Computed values

pristine Cu(111), surface Cu atom (bonded to 9 Cu, and to B of the adsorbate; level with the adsorbate-free surface's top heavy atom; one of 2 alike) beside the adsorbed product of the step BCl3 → BCl2* + Cl*, adsorbed at a surface density of 1.14 × 10¹⁴ per cm²
functional: r²SCAN on r²SCAN+rVV10 geometries
remark: the product may have lower forms
ground-state QTAIM charge of Cu: 0.01 e
final-state partial charge on Cu from Bader analysis, including the charge of the core hole: 0.49 e
full span of initial-state Cu 2p3/2 XPS shifts within the set of like atoms (highest − lowest): 0.07 eV

baddeleyite-type hafnia, Cu interstitial complexed with a substitutional Sn impurity at the Hf site (Cuᵢ–Sn_Hf), charge +3, atom: Cu with 4 O at 1.82 to 1.83 Å and 2 Hf at 2.58 Å, part of the defect
functional: r2SCAN meta-GGA
Cu Bader charge q (ground state): 1.13 e

CuPd [Pm3̄m]
functional: r2SCAN meta-GGA
Bader charge of Cu on the site beside 8 Pd and 6 Cu: 0.25 e
Bader charge of Pd on the site beside 8 Cu and 6 Pd: -0.25 e

TaN [P-62m], Cu migration by the interstitial mechanism
functional: r2SCAN meta-GGA
Q_Bader(Cu), lowest-energy state: -0.78 e
magnetic moment of Cu in the lowest-energy state: 0 μ_B
relaxation volume in the lowest-energy state: 15.7 Å3
shortest Cu–N interatomic distance in the most stable configuration: 1.94 Å
shortest Cu–Ta interatomic distance in the most stable configuration: 2.27 Å